DFT results

HfSn₂SiO₈ in I-4m2, Ge_Si, 1 in 4; RS-DDH; calculated max. energy gap near EF: 4.794 eV; calculated energy separation between the highest filled and lowest empty states: 4.794 eV
Ca₂H₃Br in P-3m1; hybrid DFT (HSE06); calculated max. energy gap near EF: 2.555 eV; calculated energy separation between the highest filled and lowest empty states: 2.555 eV
Sr₃NiPbO₆ in R-3c, Se_O, 1 in 24; HSEsol; calculated max. energy gap near EF: 1.810 eV; calculated energy separation between the highest filled and lowest empty states: 1.810 eV; total magnetic moment per cell: 8 Bohr magnetons; largest atomic spin magnetic moment: 1.696 Bohr magnetons
K₂AuSb in Cmcm, neutral Vac_Sb, 32-atom cell; DD-r2SCANH (remark: doubtful: the k-mesh, or the interpolation on it, may be too coarse); calculated max. energy gap near EF: 0.810 eV